According to r2SCAN+D3(BJ), trigonal ordered GaTe<sub>0.75</sub>Se<sub>0.25</sub> [P3m1] (at 4.5 GPa) has a calculated band-gap energy of 0.3 eV.
At the r2SCAN level, orthorhombic Ga<sub>2</sub>Sc<sub>2</sub>BN<sub>5</sub> [Imm2] (on the lattice of Ga2Al2BN5) shows a calculated band-gap energy of 2.5 eV.